{"formula": "interstitial C near the interface of SiO2 on 4H-SiC(1-100)", "case": "1.0 Å into the amorphous SiO2 from interface 1, bonded to 1 C + 1 O at charge +2, bonded to 1 O at charge -2", "xc": "HSE06 hybrid DFT", "remark": "one site in one model; its rebonding leaves an atom further out short of a bond", "total spin magnetic moment (q = +1) [Bohr magnetons]": 1, "nearest-neighbour distance of the C atom (C–O), q = +1 [Å]": 1.132, "IAO charge on the carbon atom (q = +1) [e]": 0.56, "maximum Hirshfeld spin moment on a single atom (C), charge state +1 [Bohr magnetons]": 0.58}
{"formula": "In vacancy near the interface of Al2O3 on In-terminated InP(001)", "case": "0.2 Å from interface 1 toward the InP bulk, top cation-terminated (001) InP/Al2O3 boundary, bonds to 3 O + 2 P", "xc": "HSE06 hybrid DFT", "remark": "one site in one model; the defect moves or rebonds away from this site", "total spin magnetic moment (q = +1) [Bohr magnetons]": 0.00, "minimum cross-vacancy O-P distance, q = +1 [Å]": 1.55}
{"formula": "germanium vacancy close to the Ge(001)/Al2O3 interface", "case": "interface 1: upper (001) face of Ge next to Al2O3, distance into Ge: 7.6 Å, site coordination: 4 Ge", "xc": "HSE06 hybrid DFT", "remark": "one site in one model", "total spin magnetic moment (q = -2) [Bohr magnetons]": 0.00, "R_min(Ge-Ge) across the vacancy (charge -2) [Å]": 3.09}
{"formula": "O_i at the a-SiO2/a-InGaZnO4 interface (model no. 2)", "case": "6.3 Å into the amorphous InGaZnO4 from interface 2, bonded to 1 Ga + 1 In + 1 Zn at charge +2, bonded to 1 Ga + 1 In + 1 Zn at charge -2", "xc": "HSE06 hybrid DFT", "remark": "one site in one model", "total spin magnetic moment (q = +2) [Bohr magnetons]": 0.00, "nearest-neighbour distance of the O atom (O–Ga), q = +2 [Å]": 1.831, "IAO charge on the oxygen atom (q = +2) [e]": -1.01}
{"formula": "interstitial hydrogen near the interfaces of a Hf0.5Zr0.5O2/SiO2 bilayer dielectric on Si(001)", "case": "2.3 Å on the Hf0.5Zr0.5O2 side of interface 2, the first interface of SiO2 with Hf0.5Zr0.5O2, bonds to 1 O (q = +1), to 2 Hf (q = -1)", "xc": "HSE06 hybrid DFT", "remark": "one site in one model", "total spin magnetic moment (q = -1) [Bohr magnetons]": 0.00, "nearest-neighbour distance of the H atom (H–Hf), q = -1 [Å]": 1.996, "IAO charge on the hydrogen atom (q = -1) [e]": -0.34}
{"formula": "an O vacancy with 2 N in place of 2 O beside it near the interface of amorphous HfO2 on amorphous InGaZn4O7", "case": "0.2 Å into the amorphous HfO2 from interface 1", "xc": "HSE06 hybrid DFT", "remark": "one site in one model; involves a charge at which two N have bonded as N2 or its anion; the defect moves or rebonds away from this site; its depth differs with its charge", "total spin magnetic moment (q = +5) [Bohr magnetons]": 1, "maximum Hirshfeld spin moment on a single atom (N), charge state +5 [Bohr magnetons]": 0.41}
{"formula": "interstitial O atom in the vicinity of the a-Al2O3/a-InGaZnO4 interface", "case": "InGaZnO4 (amorphous), 3.0 Å in from interface 2, first coordination shell 1 In + 1 O + 1 Zn at defect charge 0 vs. 1 Al + 2 In + 1 Zn at -2", "xc": "HSE06 hybrid DFT", "remark": "one site in one model; its depth differs with its charge", "total spin magnetic moment (q = -2) [Bohr magnetons]": 0.00, "nearest-neighbour distance of the O atom (O–Al), q = -2 [Å]": 1.900, "IAO charge on the oxygen atom (q = -2) [e]": -0.98}
{"formula": "an As dangling bond (backed by one As, one Ga and one In) with added NH2 near the interface of Al2O3 on As-terminated In0.5Ga0.5As(001)", "case": "1.3 Å into the In0.5Ga0.5As from interface 2, the lower As-terminated (001) face of In0.5Ga0.5As against Al2O3", "xc": "HSE06 hybrid DFT", "remark": "one site in one model; the passivant also bonds to other atoms; the defect moves or rebonds away from this site; its depth differs with its charge", "total spin magnetic moment (q = -2) [Bohr magnetons]": 0.00}
{"formula": "Si4O5N2 on Si(001)", "case": "Si dangling bond (backed by three Si, a centre of the Pb family) with added O near the interface, 0.9 Å into the Si from interface 1", "xc": "HSE06 hybrid DFT", "remark": "one site in one model; the passivant also bonds to other atoms; its rebonding leaves an atom further out short of a bond", "total spin magnetic moment (q = +1) [Bohr magnetons]": 0.00, "nearest-neighbour distance of the O atom (O–Si), q = +1 [Å]": 1.610, "IAO charge on the oxygen atom (q = +1) [e]": -0.93}
{"formula": "a Ga vacancy near the interface of pseudomorphic Al0.5Ga0.5N on GaN(0001)", "case": "4.1 Å into the Al0.5Ga0.5N from interface 1, the Ga face, (0001), of GaN against Al0.5Ga0.5N, at a site bonded to 4 N", "xc": "HSE06 hybrid DFT", "remark": "one site in one model", "total spin magnetic moment (q = -1) [Bohr magnetons]": 2, "R_min(N-N) across the vacancy (charge -1) [Å]": 3.45, "maximum Hirshfeld spin moment on a single atom (N), charge state -1 [Bohr magnetons]": 0.72}
{"formula": "Si dangling bond with O_3 back-bonding and an added S, near the SiO2-on-Si(110) interface", "case": "4.3 angstroms inside the SiO2 (amorphous) from interface 2", "xc": "HSE06 hybrid DFT", "remark": "one site in one model", "total spin magnetic moment (q = -1) [Bohr magnetons]": 0.00, "nearest-neighbour distance of the S atom (S–Si), q = -1 [Å]": 1.973, "IAO charge on the sulfur atom (q = -1) [e]": -0.76}
{"formula": "O-vacancy defect near the interface of an amorphous La2O3 film on amorphous SiO2", "case": "z = 1.5 Å into a-La2O3 (z = 0 at interface 2), bonding neighbors: 4 La", "xc": "HSE06 hybrid DFT", "remark": "one site in one model", "total spin magnetic moment (q = +1) [Bohr magnetons]": 1, "R_min(La-La) across the vacancy (charge +1) [Å]": 4.00, "maximum Hirshfeld spin moment on a single atom (La), charge state +1 [Bohr magnetons]": 0.29}
{"formula": "an O vacancy with added H near the interface of SiO2 on relaxed Si0.25Ge0.75(001)", "case": "0.0 Å into the amorphous SiO2 from interface 1", "xc": "HSE06 hybrid DFT", "remark": "one site in one model", "total spin magnetic moment (q = -1) [Bohr magnetons]": 0.00, "nearest-neighbour distance of the H atom (H–Si), q = -1 [Å]": 1.514, "IAO charge on the hydrogen atom (q = -1) [e]": -0.17}
{"formula": "interstitial H near the interface of SiO2 on Si0.5Ge0.5(001) strained to Si", "case": "amorphous SiO2 layer, 5.4 Å away from interface 1, bonded to 1 oxygen when the charge is +1 and to 1 silicon when it is -1", "xc": "HSE06 hybrid DFT", "remark": "one site in one model; its depth differs with its charge", "total spin magnetic moment (q = +1) [Bohr magnetons]": 0.00, "nearest-neighbour distance of the H atom (H–O), q = +1 [Å]": 1.031, "IAO charge on the hydrogen atom (q = +1) [e]": 0.41}
{"formula": "V_O–S complex near the a-HfO2/a-In2O3 interface", "case": "0.6 angstroms inside the In2O3 (amorphous) from interface 1", "xc": "HSE06 hybrid DFT", "remark": "one site in one model; the passivant doesn't stay bonded at the defect", "total spin magnetic moment (q = +6) [Bohr magnetons]": 0.00, "nearest-neighbour distance of the S atom (S–O), q = +6 [Å]": 1.522, "IAO charge on the sulfur atom (q = +6) [e]": 1.70}
{"formula": "N on O's site with added H near the interface of amorphous Al2O3 on ZnO(11-20)", "case": "at a depth of 2.3 Å in the ZnO from interface 1", "xc": "HSE06 hybrid DFT", "remark": "one site in one model", "total spin magnetic moment (q = 0) [Bohr magnetons]": 0.00}
{"formula": "interstitially incorporated C close to where the Al2O3 film meets the 4H-SiC(0001) substrate", "case": "interface 2 between 4H-SiC (C face, (000-1)) and amorphous Al2O3, 1.7 Å into the Al2O3, bonded to 1 Al + 2 O at charge 0, to 2 Al + 1 O at charge -4", "xc": "HSE06 hybrid DFT", "remark": "one site in one model", "total spin magnetic moment (q = 0) [Bohr magnetons]": 0.00, "nearest-neighbour distance of the C atom (C–O), q = 0 [Å]": 1.261, "IAO charge on the carbon atom (q = 0) [e]": 0.29}
{"formula": "interstitial O atom in the vicinity of the a-HfO2/a-Al2O3 interface", "case": "inside the amorphous HfO2 film, 3.1 Å off interface 1, +2 state bonded to 2 hafnium and 1 oxygen, -2 state bonded to 3 hafnium", "xc": "HSE06 hybrid DFT", "remark": "one site in one model", "total spin magnetic moment (q = +2) [Bohr magnetons]": 0.00, "minimum bond length at the O atom (O–O bond), charge state +2 [Å]": 1.419, "IAO charge on the oxygen atom (q = +2) [e]": -0.45}
{"formula": "extra B atom at an interstitial site near the SiO2/Si3N4 interface", "case": "1.1 Å into the amorphous Si3N4 from interface 2, bonded to 1 N + 2 O at charge +3, bonded to 1 N + 1 O + 1 Si at charge -1", "xc": "HSE06 hybrid DFT", "remark": "one site in one model; its rebonding leaves an atom further out short of a bond", "total spin magnetic moment (q = +3) [Bohr magnetons]": 0.00, "nearest-neighbour distance of the B atom (B–O), q = +3 [Å]": 1.378, "IAO charge on the boron atom (q = +3) [e]": 0.60}
{"formula": "O vacancy close to the o-Hf0.5Zr0.5O2(100)/a-Al2O3 heterointerface", "case": "in orthorhombic Hf0.5Zr0.5O2, 2.1 Å from interface 2, at a mixed 1Hf/2Zr coordinated site", "xc": "HSE06 hybrid DFT", "remark": "one site in one model", "total spin magnetic moment (q = -2) [Bohr magnetons]": 0.00, "minimum cross-vacancy Hf-Zr distance, q = -2 [Å]": 3.14}
{"formula": "Si on Al's site near the interface of Al2O3 on Si(001)", "case": "2.5 Å into the amorphous Al2O3 from interface 2, the lower (001) face of Si against Al2O3, at a site bonded to 4 O", "xc": "HSE06 hybrid DFT", "remark": "one site in one model", "total spin magnetic moment (q = +1) [Bohr magnetons]": 0.00, "nearest-neighbour distance of the Si atom (Si–O), q = +1 [Å]": 1.594, "IAO charge on the silicon atom (q = +1) [e]": 1.80}
{"formula": "O vacancy with added NH near the interface of monoclinic HfO2(001) on amorphous SiO2", "case": "0.2 Å from interface 1 in m-HfO2", "xc": "HSE06 hybrid DFT", "remark": "one site in one model", "total spin magnetic moment (q = +2) [Bohr magnetons]": 0.00}
{"formula": "an O vacancy with added 2 F near the interface of HfO2/SiO2 on Si(001) (model 2)", "case": "0.0 Å into the Si from interface 1, the upper (001) face of Si against SiO2", "xc": "HSE06 hybrid DFT", "remark": "one site in one model", "total spin magnetic moment (q = 0) [Bohr magnetons]": 0.00}
{"formula": "a Ga vacancy near the interface of Si3N4 on the polar faces of Al0.25Ga0.75N", "case": "5.8 Å into the Al0.25Ga0.75N from interface 1, the metal face, (0001), of Al0.25Ga0.75N against Si3N4, at a site bonded to 4 N", "xc": "HSE06 hybrid DFT", "remark": "one site in one model", "total spin magnetic moment (q = -1) [Bohr magnetons]": 2, "R_min(N-N) across the vacancy (charge -1) [Å]": 3.49, "maximum Hirshfeld spin moment on a single atom (N), charge state -1 [Bohr magnetons]": 0.74}